Relaxed structures from a DFT study of Al(CH3)3 adsorbed on Mo(321) precovered with 5.4 I per nm²

They can include metastable forms and reference structures, such as a clean host or a free molecule. Learned potentials proposed many of the starting structures, and made any amorphous part.

A slab (I6Mo66), relaxed in rev-vdW-DF2 with the first 30 atoms held:
72
Lattice="9.9571 0 0 -1.9914 11.1768 0 0 0 25" pbc="T T F"
Mo 0 0 6
Mo 7.966 1.863 6
Mo 5.974 3.726 6
Mo 3.983 5.588 6
Mo 1.991 7.451 6
Mo 0 9.314 6
Mo 2.987 0.532 6.841
Mo 0.996 2.395 6.841
Mo 8.961 4.258 6.841
Mo 6.97 6.121 6.841
Mo 4.978 7.983 6.841
Mo 2.987 9.846 6.841
Mo 5.974 1.065 7.683
Mo 3.983 2.927 7.683
Mo 1.991 4.79 7.683
Mo 0 6.653 7.683
Mo 7.966 8.516 7.683
Mo 5.974 10.379 7.683
Mo 8.961 1.597 8.525
Mo 6.97 3.46 8.525
Mo 4.978 5.322 8.525
Mo 2.987 7.185 8.525
Mo 0.996 9.048 8.525
Mo -0.996 10.911 8.525
Mo 3.983 0.266 9.366
Mo 1.991 2.129 9.366
Mo 0 3.992 9.366
Mo 7.966 5.854 9.366
Mo 5.974 7.717 9.366
Mo 3.983 9.58 9.366
Mo 6.987 0.805 10.213
Mo 4.995 2.664 10.221
Mo 3.005 4.53 10.213
Mo 1.012 6.39 10.22
Mo -0.979 8.255 10.212
Mo 6.986 10.116 10.22
Mo 0.039 1.312 11.068
Mo 8.009 3.18 11.067
Mo 6.014 5.038 11.068
Mo 4.027 6.906 11.066
Mo 2.031 8.764 11.068
Mo 0.044 10.632 11.066
Mo 3.011 1.868 11.841
Mo -0.972 5.593 11.841
Mo 5.002 9.32 11.842
Mo 1.024 3.707 11.915
Mo 6.998 7.432 11.915
Mo 3.015 11.158 11.915
Mo 5.966 2.331 12.736
Mo 1.983 6.057 12.735
Mo 7.957 9.783 12.735
Mo 7.981 0.478 12.77
Mo 3.998 4.204 12.767
Mo 0.015 7.93 12.767
Mo 1.008 1.057 13.497
Mo 8.948 3.051 13.495
Mo 6.983 4.782 13.497
Mo 4.964 6.777 13.495
Mo 2.999 8.508 13.497
Mo 0.982 10.502 13.495
Mo 3.959 1.61 14.327
Mo 2.045 3.361 14.297
Mo -0.022 5.336 14.327
Mo 8.019 7.088 14.296
Mo 5.95 9.06 14.327
Mo 4.036 10.811 14.299
I 8.961 1.077 15.512
I 4.976 4.802 15.511
I 0.992 8.527 15.511
I 5.064 0.72 16.72
I 1.082 4.444 16.72
I 7.053 8.169 16.72

A slab (I6Mo66), relaxed in rev-vdW-DF2 with the first 30 atoms held:
72
Lattice="9.9571 0 0 -1.9914 11.1768 0 0 0 25" pbc="T T F"
Mo 0 0 6
Mo 7.966 1.863 6
Mo 5.974 3.726 6
Mo 3.983 5.588 6
Mo 1.991 7.451 6
Mo 0 9.314 6
Mo 2.987 0.532 6.841
Mo 0.996 2.395 6.841
Mo 8.961 4.258 6.841
Mo 6.97 6.121 6.841
Mo 4.978 7.983 6.841
Mo 2.987 9.846 6.841
Mo 5.974 1.065 7.683
Mo 3.983 2.927 7.683
Mo 1.991 4.79 7.683
Mo 0 6.653 7.683
Mo 7.966 8.516 7.683
Mo 5.974 10.379 7.683
Mo 8.961 1.597 8.525
Mo 6.97 3.46 8.525
Mo 4.978 5.322 8.525
Mo 2.987 7.185 8.525
Mo 0.996 9.048 8.525
Mo -0.996 10.911 8.525
Mo 3.983 0.266 9.366
Mo 1.991 2.129 9.366
Mo 0 3.992 9.366
Mo 7.966 5.854 9.366
Mo 5.974 7.717 9.366
Mo 3.983 9.58 9.366
Mo 6.986 0.803 10.212
Mo 4.989 2.664 10.232
Mo 3.012 4.519 10.211
Mo 1.029 6.389 10.214
Mo -0.977 8.239 10.209
Mo 6.992 10.111 10.213
Mo 0.02 1.311 11.036
Mo 8.005 3.165 11.067
Mo 6.014 5.046 11.054
Mo 4.038 6.899 11.061
Mo 2.036 8.778 11.057
Mo 0.041 10.631 11.079
Mo 5.008 9.308 11.835
Mo 2.984 1.861 11.896
Mo 1.013 3.7 11.892
Mo -0.965 5.571 11.896
Mo 7.007 7.455 11.916
Mo 3.009 11.164 11.916
Mo 5.986 2.345 12.737
Mo 2.036 6.087 12.686
Mo 0.01 7.938 12.746
Mo 7.972 9.831 12.748
Mo 7.971 0.49 12.763
Mo 4.02 4.209 12.784
Mo 0.969 1.073 13.508
Mo 8.964 2.911 13.498
Mo 7.002 4.837 13.464
Mo 4.971 6.711 13.501
Mo 3.005 8.521 13.47
Mo 1.012 10.443 13.518
Mo 0.031 5.305 14.236
Mo 3.932 1.519 14.346
Mo 1.968 3.523 14.3
Mo 7.965 7.181 14.315
Mo 5.975 9.065 14.308
Mo 4.058 10.843 14.28
I 0.993 8.322 15.502
I 4.027 5.024 15.627
I 8.166 4.056 16.036
I 1.629 1.492 16.247
I 5.565 0.934 16.645
I 7.008 8.324 16.75

A slab (I6Mo66), relaxed in rev-vdW-DF2 with the first 30 atoms held:
72
Lattice="9.9571 0 0 -1.9914 11.1768 0 0 0 25" pbc="T T F"
Mo 0 0 6
Mo 7.966 1.863 6
Mo 5.974 3.726 6
Mo 3.983 5.588 6
Mo 1.991 7.451 6
Mo 0 9.314 6
Mo 2.987 0.532 6.841
Mo 0.996 2.395 6.841
Mo 8.961 4.258 6.841
Mo 6.97 6.121 6.841
Mo 4.978 7.983 6.841
Mo 2.987 9.846 6.841
Mo 5.974 1.065 7.683
Mo 3.983 2.927 7.683
Mo 1.991 4.79 7.683
Mo 0 6.653 7.683
Mo 7.966 8.516 7.683
Mo 5.974 10.379 7.683
Mo 8.961 1.597 8.525
Mo 6.97 3.46 8.525
Mo 4.978 5.322 8.525
Mo 2.987 7.185 8.525
Mo 0.996 9.048 8.525
Mo -0.996 10.911 8.525
Mo 3.983 0.266 9.366
Mo 1.991 2.129 9.366
Mo 0 3.992 9.366
Mo 7.966 5.854 9.366
Mo 5.974 7.717 9.366
Mo 3.983 9.58 9.366
Mo 6.99 0.785 10.212
Mo 4.995 2.668 10.221
Mo 3.007 4.51 10.211
Mo 1.012 6.394 10.221
Mo -0.976 8.236 10.211
Mo 6.986 10.119 10.221
Mo 0.035 1.321 11.051
Mo 8.008 3.171 11.062
Mo 6.009 5.047 11.051
Mo 4.025 6.897 11.063
Mo 2.026 8.772 11.052
Mo 0.043 10.622 11.063
Mo 2.996 1.846 11.927
Mo 1.021 3.717 11.885
Mo -0.987 5.572 11.927
Mo 6.995 7.442 11.885
Mo 4.987 9.297 11.927
Mo 3.012 11.168 11.885
Mo 6.005 2.376 12.701
Mo 2.022 6.101 12.702
Mo 7.996 9.826 12.702
Mo 7.979 0.491 12.771
Mo 3.996 4.216 12.77
Mo 0.013 7.942 12.77
Mo 1.021 1.071 13.488
Mo 8.966 2.908 13.497
Mo 6.995 4.796 13.488
Mo 4.983 6.634 13.498
Mo 3.011 8.522 13.488
Mo 1 10.36 13.498
Mo 4.031 1.496 14.278
Mo 1.89 3.577 14.336
Mo 0.047 5.22 14.278
Mo 7.865 7.303 14.336
Mo 6.021 8.946 14.277
Mo 3.883 11.029 14.336
I 8.07 1.144 15.628
I 4.088 4.865 15.629
I 0.105 8.593 15.629
I 1.991 1.52 16.302
I 7.965 5.246 16.303
I 3.983 8.972 16.303

A slab (I6Mo66), relaxed in rev-vdW-DF2 with the first 30 atoms held:
72
Lattice="9.9571 0 0 -1.9914 11.1768 0 0 0 25" pbc="T T F"
Mo 0 0 6
Mo 7.966 1.863 6
Mo 5.974 3.726 6
Mo 3.983 5.588 6
Mo 1.991 7.451 6
Mo 0 9.314 6
Mo 2.987 0.532 6.841
Mo 0.996 2.395 6.841
Mo 8.961 4.258 6.841
Mo 6.97 6.121 6.841
Mo 4.978 7.983 6.841
Mo 2.987 9.846 6.841
Mo 5.974 1.065 7.683
Mo 3.983 2.927 7.683
Mo 1.991 4.79 7.683
Mo 0 6.653 7.683
Mo 7.966 8.516 7.683
Mo 5.974 10.379 7.683
Mo 8.961 1.597 8.525
Mo 6.97 3.46 8.525
Mo 4.978 5.322 8.525
Mo 2.987 7.185 8.525
Mo 0.996 9.048 8.525
Mo -0.996 10.911 8.525
Mo 3.983 0.266 9.366
Mo 1.991 2.129 9.366
Mo 0 3.992 9.366
Mo 7.966 5.854 9.366
Mo 5.974 7.717 9.366
Mo 3.983 9.58 9.366
Mo 6.994 0.794 10.213
Mo 4.984 2.674 10.208
Mo 3.01 4.52 10.218
Mo 1.015 6.396 10.23
Mo -0.976 8.237 10.214
Mo 6.987 10.122 10.226
Mo 0.039 1.309 11.043
Mo 8.011 3.166 11.057
Mo 6.015 5.047 11.072
Mo 4.027 6.907 11.056
Mo 2.032 8.778 11.064
Mo 0.034 10.619 11.067
Mo 3.003 1.858 11.914
Mo 1.019 3.709 11.877
Mo -0.98 5.576 11.926
Mo 6.997 7.453 11.857
Mo 5.019 9.3 11.9
Mo 3.013 11.175 11.868
Mo 6.001 2.338 12.7
Mo 1.994 6.073 12.707
Mo 7.978 0.464 12.773
Mo 3.986 4.235 12.768
Mo -0.004 7.931 12.814
Mo 8 9.804 12.758
Mo 0.988 1.074 13.509
Mo 8.971 2.916 13.475
Mo 6.965 4.86 13.476
Mo 4.948 6.693 13.515
Mo 3.001 8.522 13.457
Mo 1.037 10.447 13.486
Mo 3.982 1.496 14.272
Mo 1.915 3.556 14.315
Mo 0.02 5.217 14.304
Mo 7.887 7.165 14.343
Mo 6.04 8.95 14.293
Mo 3.998 10.97 14.315
I 6.922 2.618 15.462
I 1.088 8.588 15.542
I 3.884 5.147 15.662
I 1.868 1.502 16.267
I 8.643 5.903 16.736
I 5.142 9.91 16.714

A slab (AlC3H9I6Mo66), relaxed in rev-vdW-DF2 with the first 30 atoms held:
85
Lattice="9.9571 0 0 -1.9914 11.1768 0 0 0 27.5" pbc="T T F"
Mo 0 0 6
Mo 7.966 1.863 6
Mo 5.974 3.726 6
Mo 3.983 5.588 6
Mo 1.991 7.451 6
Mo 0 9.314 6
Mo 2.987 0.532 6.841
Mo 0.996 2.395 6.841
Mo 8.961 4.258 6.841
Mo 6.97 6.121 6.841
Mo 4.978 7.983 6.841
Mo 2.987 9.846 6.841
Mo 5.974 1.065 7.683
Mo 3.983 2.927 7.683
Mo 1.991 4.79 7.683
Mo 0 6.653 7.683
Mo 7.966 8.516 7.683
Mo 5.974 10.379 7.683
Mo 8.961 1.597 8.525
Mo 6.97 3.46 8.525
Mo 4.978 5.322 8.525
Mo 2.987 7.185 8.525
Mo 0.996 9.048 8.525
Mo -0.996 10.911 8.525
Mo 3.983 0.266 9.366
Mo 1.991 2.129 9.366
Mo 0 3.992 9.366
Mo 7.966 5.854 9.366
Mo 5.974 7.717 9.366
Mo 3.983 9.58 9.366
Mo 6.99 0.797 10.231
Mo 4.997 2.661 10.205
Mo 3.016 4.522 10.206
Mo 1.009 6.382 10.21
Mo -0.976 8.25 10.228
Mo 6.982 10.114 10.203
Mo 8.007 3.186 11.037
Mo 4.021 6.909 11.029
Mo 0.048 1.294 11.074
Mo 6.018 5.035 11.061
Mo 2.046 8.768 11.066
Mo 0.04 10.633 11.065
Mo 4.999 0.019 11.885
Mo 2.995 1.871 11.9
Mo 1.021 3.688 11.864
Mo -0.968 5.594 11.892
Mo 6.988 7.441 11.864
Mo 4.989 9.305 11.934
Mo 7.97 0.483 12.74
Mo 6.005 2.349 12.749
Mo 4.014 4.258 12.731
Mo 2.008 6.089 12.713
Mo 0.047 7.938 12.767
Mo 7.939 9.772 12.753
Mo 9.015 2.95 13.448
Mo 1.012 1.08 13.534
Mo 6.985 4.786 13.483
Mo 5.022 6.657 13.515
Mo 3.023 8.554 13.491
Mo 1.008 10.401 13.453
Mo 3.977 1.665 14.289
Mo 0.026 5.304 14.256
Mo 2.078 3.499 14.384
Mo 8.015 7.072 14.365
Mo 5.94 9.061 14.354
Mo 3.922 10.849 14.395
Al 2.779 6.021 15.241
I -0.904 9.635 15.405
I 6.212 3.082 15.57
I 0.105 2.252 16.044
C -0.884 6.106 16.217
I 5.829 6.931 16.228
H 0.149 5.654 16.32
H 2.806 8.424 16.328
H 3.083 3.224 16.54
C 2.868 4.31 16.513
C 2.439 7.425 16.627
I 5.634 10.659 16.635
I 4.033 0.248 16.694
H 8.395 5.388 16.7
H 1.364 7.539 16.832
H 3.827 4.747 16.854
H -0.786 6.992 16.861
H 2.108 4.511 17.284
H 2.942 7.184 17.579

A slab (AlC3H9I6Mo66), relaxed in rev-vdW-DF2 with the first 30 atoms held:
85
Lattice="9.9571 0 0 -1.9914 11.1768 0 0 0 27.5" pbc="T T F"
Mo 0 0 6
Mo 7.966 1.863 6
Mo 5.974 3.726 6
Mo 3.983 5.588 6
Mo 1.991 7.451 6
Mo 0 9.314 6
Mo 2.987 0.532 6.841
Mo 0.996 2.395 6.841
Mo 8.961 4.258 6.841
Mo 6.97 6.121 6.841
Mo 4.978 7.983 6.841
Mo 2.987 9.846 6.841
Mo 5.974 1.065 7.683
Mo 3.983 2.927 7.683
Mo 1.991 4.79 7.683
Mo 0 6.653 7.683
Mo 7.966 8.516 7.683
Mo 5.974 10.379 7.683
Mo 8.961 1.597 8.525
Mo 6.97 3.46 8.525
Mo 4.978 5.322 8.525
Mo 2.987 7.185 8.525
Mo 0.996 9.048 8.525
Mo -0.996 10.911 8.525
Mo 3.983 0.266 9.366
Mo 1.991 2.129 9.366
Mo 0 3.992 9.366
Mo 7.966 5.854 9.366
Mo 5.974 7.717 9.366
Mo 3.983 9.58 9.366
Mo 6.994 0.801 10.225
Mo 4.99 2.664 10.206
Mo 3.006 4.521 10.234
Mo 1.016 6.383 10.207
Mo -0.967 8.245 10.204
Mo 6.98 10.106 10.203
Mo 4.029 6.909 11.038
Mo 0.033 10.64 11.025
Mo 0.052 1.315 11.063
Mo 8.01 3.186 11.062
Mo 6.023 5.022 11.08
Mo 2.034 8.76 11.05
Mo 2.996 1.848 11.935
Mo 1.022 3.735 11.896
Mo -0.981 5.597 11.899
Mo 6.996 7.411 11.884
Mo 5.01 9.318 11.889
Mo 3.013 11.167 11.862
Mo 5.952 2.326 12.743
Mo 3.985 4.219 12.747
Mo 0.044 7.993 12.725
Mo 7.977 9.816 12.684
Mo 8.008 0.495 12.763
Mo 2.024 6.079 12.761
Mo 8.989 2.954 13.442
Mo 1.03 1.083 13.539
Mo 6.995 4.795 13.542
Mo 5.024 6.67 13.472
Mo 3.016 8.509 13.46
Mo 1.068 10.378 13.513
Mo 5.979 9.055 14.244
Mo 3.956 1.562 14.338
Mo -0.002 5.42 14.304
Mo 1.973 3.401 14.401
Mo 8.078 7.205 14.368
Mo 3.959 10.863 14.359
Al -1.238 9.769 15.176
I 7.098 2.21 15.396
H 1.162 10.013 15.53
I 2.251 6.872 15.579
C 1.9 10.885 15.683
H 0.661 1.266 15.793
I 6.14 5.945 16.042
H 2.731 10.367 16.214
C 0.625 0.258 16.282
H 3.406 0.323 16.459
H -0.924 7.125 16.537
C -1.08 8.221 16.545
I 3.669 3.13 16.653
I 0.079 4.064 16.73
H 9.601 0.249 16.781
I 5.21 9.779 16.806
H -0.104 8.598 16.907
H 1.413 0.305 17.051
H 8.111 8.436 17.306

A slab (AlC3H9I6Mo66), relaxed in rev-vdW-DF2 with the first 30 atoms held:
85
Lattice="9.9571 0 0 -1.9914 11.1768 0 0 0 27.5" pbc="T T F"
Mo 0 0 6
Mo 7.966 1.863 6
Mo 5.974 3.726 6
Mo 3.983 5.588 6
Mo 1.991 7.451 6
Mo 0 9.314 6
Mo 2.987 0.532 6.841
Mo 0.996 2.395 6.841
Mo 8.961 4.258 6.841
Mo 6.97 6.121 6.841
Mo 4.978 7.983 6.841
Mo 2.987 9.846 6.841
Mo 5.974 1.065 7.683
Mo 3.983 2.927 7.683
Mo 1.991 4.79 7.683
Mo 0 6.653 7.683
Mo 7.966 8.516 7.683
Mo 5.974 10.379 7.683
Mo 8.961 1.597 8.525
Mo 6.97 3.46 8.525
Mo 4.978 5.322 8.525
Mo 2.987 7.185 8.525
Mo 0.996 9.048 8.525
Mo -0.996 10.911 8.525
Mo 3.983 0.266 9.366
Mo 1.991 2.129 9.366
Mo 0 3.992 9.366
Mo 7.966 5.854 9.366
Mo 5.974 7.717 9.366
Mo 3.983 9.58 9.366
Mo 6.996 0.801 10.22
Mo 5 2.66 10.202
Mo 3.012 4.521 10.203
Mo 1.011 6.386 10.214
Mo -0.979 8.246 10.225
Mo 6.985 10.112 10.195
Mo 7.994 3.195 11.029
Mo 4.023 6.896 11.038
Mo 0.055 1.31 11.079
Mo 6.025 5.039 11.069
Mo 2.031 8.76 11.056
Mo 0.033 10.639 11.068
Mo 3.007 11.166 11.838
Mo 3 1.832 11.902
Mo 1.026 3.717 11.855
Mo -0.976 5.574 11.916
Mo 6.973 7.434 11.901
Mo 5.004 9.314 11.907
Mo 7.99 0.549 12.71
Mo 4.04 4.249 12.708
Mo 1.996 6.077 12.745
Mo 0.019 7.917 12.736
Mo 7.951 9.809 12.714
Mo 5.988 2.339 12.774
Mo 8.987 2.952 13.436
Mo 5.017 6.685 13.52
Mo 3.009 8.468 13.455
Mo 0.994 10.351 13.54
Mo 1.018 1.153 13.569
Mo 6.989 4.769 13.565
Mo 4.035 1.51 14.322
Mo 2.168 3.565 14.334
Mo 0.024 5.301 14.3
Mo 5.997 9.16 14.314
Mo 3.926 10.885 14.27
Mo 7.986 7.157 14.358
Al 4.763 3.861 15.282
I -1.163 10.178 15.411
H 7.414 4.502 15.829
I 0.06 2.719 16.049
H 2.551 5.672 16.005
I 2.295 9.286 16.023
C 6.518 3.981 16.239
C 3.012 4.71 16.273
I 5.716 7.234 16.273
H 6.831 2.942 16.419
C 4.218 1.955 16.506
I 5.538 11.069 16.544
H 3.25 1.409 16.602
I -0.421 6.601 16.713
H 5.034 1.289 16.827
H 3.94 5.038 16.799
H 2.434 4.218 17.068
H 6.361 4.491 17.206
H 4.152 2.757 17.257

A slab (AlC3H9I6Mo66), relaxed in rev-vdW-DF2 with the first 30 atoms held:
85
Lattice="9.9571 0 0 -1.9914 11.1768 0 0 0 27.5" pbc="T T F"
Mo 0 0 6
Mo 7.966 1.863 6
Mo 5.974 3.726 6
Mo 3.983 5.588 6
Mo 1.991 7.451 6
Mo 0 9.314 6
Mo 2.987 0.532 6.841
Mo 0.996 2.395 6.841
Mo 8.961 4.258 6.841
Mo 6.97 6.121 6.841
Mo 4.978 7.983 6.841
Mo 2.987 9.846 6.841
Mo 5.974 1.065 7.683
Mo 3.983 2.927 7.683
Mo 1.991 4.79 7.683
Mo 0 6.653 7.683
Mo 7.966 8.516 7.683
Mo 5.974 10.379 7.683
Mo 8.961 1.597 8.525
Mo 6.97 3.46 8.525
Mo 4.978 5.322 8.525
Mo 2.987 7.185 8.525
Mo 0.996 9.048 8.525
Mo -0.996 10.911 8.525
Mo 3.983 0.266 9.366
Mo 1.991 2.129 9.366
Mo 0 3.992 9.366
Mo 7.966 5.854 9.366
Mo 5.974 7.717 9.366
Mo 3.983 9.58 9.366
Mo 6.99 0.789 10.218
Mo 4.98 2.665 10.22
Mo 3.001 4.516 10.221
Mo 1.014 6.394 10.229
Mo -0.97 8.248 10.198
Mo 6.996 10.118 10.218
Mo 0.041 1.321 11.023
Mo 8.008 3.175 11.049
Mo 2.025 8.774 11.037
Mo 5.999 5.019 11.057
Mo 4.021 6.884 11.063
Mo 0.045 10.633 11.065
Mo 3.001 1.871 11.921
Mo 1.047 3.725 11.912
Mo 8.939 5.601 11.885
Mo 6.978 7.438 11.865
Mo 4.989 9.308 11.89
Mo 3.01 11.166 11.881
Mo 5.998 2.323 12.739
Mo 1.981 6.063 12.746
Mo 0.02 7.963 12.747
Mo 7.985 9.85 12.693
Mo 8 0.5 12.783
Mo 3.978 4.208 12.851
Mo 9.004 2.947 13.427
Mo 1.01 1.059 13.504
Mo 6.989 4.772 13.518
Mo 4.995 6.63 13.455
Mo 3.023 8.561 13.451
Mo 1.025 10.383 13.487
Mo -0.069 5.249 14.319
Mo 7.91 7.316 14.259
Mo 5.979 8.995 14.271
Mo 4.11 1.511 14.354
Mo 1.816 3.456 14.448
Mo 4 10.887 14.421
Al 7.1 2.208 15.182
I 0.02 8.734 15.605
I 4.272 3.901 15.729
I 4.001 7.603 15.963
C 5.748 10.507 16
H 8.351 0.236 16.088
H 6.567 9.714 16.087
C 4.813 0.274 16.283
I 1.086 1.332 16.274
I 7.479 5.625 16.326
H 3.774 0.672 16.409
H 2.698 10.376 16.519
I 1.123 5.065 16.818
H 5.175 10.36 16.928
H 5.411 0.752 17.068
C 7.372 2.363 17.157
H 8.335 2.863 17.35
H 6.581 2.958 17.638
H 7.405 1.385 17.655

A slab (AlC3H9I6Mo66), relaxed in rev-vdW-DF2 with the first 30 atoms held:
85
Lattice="9.9571 0 0 -1.9914 11.1768 0 0 0 27.5" pbc="T T F"
Mo 0 0 6
Mo 7.966 1.863 6
Mo 5.974 3.726 6
Mo 3.983 5.588 6
Mo 1.991 7.451 6
Mo 0 9.314 6
Mo 2.987 0.532 6.841
Mo 0.996 2.395 6.841
Mo 8.961 4.258 6.841
Mo 6.97 6.121 6.841
Mo 4.978 7.983 6.841
Mo 2.987 9.846 6.841
Mo 5.974 1.065 7.683
Mo 3.983 2.927 7.683
Mo 1.991 4.79 7.683
Mo 0 6.653 7.683
Mo 7.966 8.516 7.683
Mo 5.974 10.379 7.683
Mo 8.961 1.597 8.525
Mo 6.97 3.46 8.525
Mo 4.978 5.322 8.525
Mo 2.987 7.185 8.525
Mo 0.996 9.048 8.525
Mo -0.996 10.911 8.525
Mo 3.983 0.266 9.366
Mo 1.991 2.129 9.366
Mo 0 3.992 9.366
Mo 7.966 5.854 9.366
Mo 5.974 7.717 9.366
Mo 3.983 9.58 9.366
Mo 6.987 0.804 10.212
Mo 4.994 2.664 10.22
Mo 3.004 4.53 10.211
Mo 1.012 6.39 10.221
Mo -0.979 8.255 10.211
Mo 6.986 10.116 10.22
Mo 0.04 1.312 11.068
Mo 8.01 3.18 11.066
Mo 6.014 5.038 11.067
Mo 4.027 6.906 11.068
Mo 2.031 8.764 11.068
Mo 0.044 10.631 11.067
Mo 3.01 1.868 11.841
Mo -0.971 5.593 11.841
Mo 5.003 9.319 11.842
Mo 1.025 3.707 11.914
Mo 6.999 7.432 11.915
Mo 3.015 11.157 11.915
Mo 5.967 2.329 12.735
Mo 1.985 6.056 12.737
Mo 7.958 9.783 12.737
Mo 7.98 0.48 12.768
Mo 3.999 4.204 12.767
Mo 0.014 7.929 12.769
Mo 1.006 1.058 13.498
Mo 8.948 3.05 13.495
Mo 6.985 4.779 13.493
Mo 4.968 6.78 13.498
Mo 2.997 8.508 13.498
Mo 0.98 10.502 13.495
Mo 3.958 1.609 14.326
Mo 2.044 3.361 14.3
Mo -0.024 5.333 14.328
Mo 8.018 7.085 14.297
Mo 5.955 9.063 14.323
Mo 4.035 10.812 14.299
I 8.955 1.079 15.512
I 4.975 4.792 15.49
I 0.989 8.526 15.5
I 5.068 0.726 16.719
I 1.079 4.441 16.72
I 7.129 8.235 16.735
H 3.438 7.094 17.248
H 3.508 8.668 18.077
C 3.586 7.579 18.227
H 6.763 5.007 18.447
H 5.1 4.474 18.764
H 2.735 7.276 18.863
C 5.883 5.178 19.091
Al 5.292 7.064 19.077
H 6.046 9.384 20
H 6.186 4.883 20.11
C 6.175 8.332 20.301
H 7.254 8.142 20.412
H 5.734 8.236 21.309

A slab (I6Mo66), relaxed in rev-vdW-DF2 with the first 30 atoms held:
72
Lattice="9.9571 0 0 -1.9914 11.1768 0 0 0 27.5" pbc="T T F"
Mo 0 0 6
Mo 7.966 1.863 6
Mo 5.974 3.726 6
Mo 3.983 5.588 6
Mo 1.991 7.451 6
Mo 0 9.314 6
Mo 2.987 0.532 6.841
Mo 0.996 2.395 6.841
Mo 8.961 4.258 6.841
Mo 6.97 6.121 6.841
Mo 4.978 7.983 6.841
Mo 2.987 9.846 6.841
Mo 5.974 1.065 7.683
Mo 3.983 2.927 7.683
Mo 1.991 4.79 7.683
Mo 0 6.653 7.683
Mo 7.966 8.516 7.683
Mo 5.974 10.379 7.683
Mo 8.961 1.597 8.525
Mo 6.97 3.46 8.525
Mo 4.978 5.322 8.525
Mo 2.987 7.185 8.525
Mo 0.996 9.048 8.525
Mo -0.996 10.911 8.525
Mo 3.983 0.266 9.366
Mo 1.991 2.129 9.366
Mo 0 3.992 9.366
Mo 7.966 5.854 9.366
Mo 5.974 7.717 9.366
Mo 3.983 9.58 9.366
Mo 6.995 0.795 10.227
Mo 5.005 2.665 10.2
Mo 3.012 4.524 10.216
Mo 1.011 6.385 10.216
Mo -0.978 8.248 10.229
Mo 6.982 10.107 10.2
Mo 8.002 3.183 11.029
Mo 4.007 6.905 11.028
Mo 0.05 1.302 11.078
Mo 6.021 5.047 11.069
Mo 2.028 8.76 11.07
Mo 0.029 10.633 11.068
Mo 3.007 11.168 11.847
Mo 3.038 1.83 11.904
Mo 1.036 3.712 11.882
Mo -0.971 5.574 11.918
Mo 6.972 7.457 11.877
Mo 4.999 9.313 11.93
Mo 7.984 0.539 12.731
Mo 4.062 4.252 12.727
Mo 0.02 7.92 12.742
Mo 6.005 2.367 12.759
Mo 2 6.076 12.78
Mo 7.941 9.791 12.75
Mo 1.005 1.133 13.541
Mo 8.951 2.955 13.464
Mo 7.001 4.809 13.472
Mo 4.986 6.69 13.488
Mo 3.001 8.473 13.479
Mo 0.995 10.363 13.542
Mo 2.064 3.421 14.194
Mo 4.026 1.623 14.252
Mo 0.018 5.305 14.333
Mo 7.938 7.121 14.344
Mo 3.898 10.957 14.274
Mo 5.992 9.091 14.35
I -1.172 10.285 15.425
I 2.277 9.37 16.024
I 0.071 2.97 16.143
I 5.686 6.892 16.206
I 5.531 11.018 16.527
I -0.412 6.725 16.677
